Simulation summary

[r2SCAN+rVV10] clean C54-TiSi₂(001), surface Si atom (bonded to 4 Ti and 3 Si, and to Sn of the adsorbate; level with the adsorbate-free surface's top heavy atom) beside intact adsorbed Sn(NMe2)4, surface coverage 0.64 nm⁻² (remark: the thin slab distorts; the surface is metastable, as it has a lower form; partly dissociated, with a bond stretched by over 18%; at best metastable, as a reacted form is lower): shortest Si-Ti bond distance = 2.55 Å, distance from Si to its farthest bonded Ti neighbor = 2.94 Å, min. Si-Si bond distance = 2.60 Å, d_max(Si–Si) = 2.62 Å, silicon–tin bond distance to the adsorbate = 2.79 Å